PW91 predicts that Au1 Co1 Hf1 La1 (space group #38) has a density of states within about 0.2 eV of the Fermi level of 0.852 states/eV per atom and a mean Fermi velocity of 3.388 10⁵ m/s.
r2SCAN meta-GGA predicts that Sr2PbNbO6 (space group P4/mmm) (on the lattice of Sr2TiNbO6) has a density of states within about 0.2 eV of the Fermi level of 0.209 states/eV per atom.
r2SCAN meta-GGA predicts that Co1 Se4 V1 (space group #65) (at 10 GPa) has a density of states within about 0.2 eV of the Fermi level of 0.555 states/eV per atom.
DFT (PBE) predicts that Hf1 Se2 Te2 W1 (space group #10) has a density of states within about 0.2 eV of the Fermi level of 0.592 states/eV per atom.
DFT (PBE) gives TaW3Ag (space group Cm) (at 5 GPa) a density of states within about 0.2 eV of the Fermi level of 0.632 states/eV per atom.
DFT (PBEsol) predicts that Mo1 Pt1 Si4 Ti2 (space group #6) (at 4 GPa) has a density of states within about 0.2 eV of the Fermi level of 0.464 states/eV per atom.
RPBE predicts that Ag1 Cu2 Sn1 (space group #216) has a density of states within about 0.2 eV of the Fermi level of 0.221 states/eV per atom and a mean Fermi velocity of 12.13 10⁵ m/s.
DFT-LDA gives Nb4Te3 (space group R-3m) a density of states within about 0.2 eV of the Fermi level of 1.035 states/eV per atom.